Ba2Mg4CoPt (Amm2), 1 + 1 superlattice
functional: GGA-PBEsol
mean Co–neighbor distance (6 nearest neighbors): 2.724 Å

SrCoPdGa (Pmm2, No. 25), 1:1 superlattice
functional: r²SCAN
mean Co–neighbor distance (6 nearest neighbors): 2.501 Å